{"formula": "CH₂C(C)C(ads) → CHC(C)C(ads) + H(ads) on the Ru(10-15) surface", "xc": "optB88-vdW//rev-vdW-DF2", "remark": "the same calculation in rev-vdW-DF2 missed its lab check", "activation barrier from the adsorbed reactant [eV]": 1.19}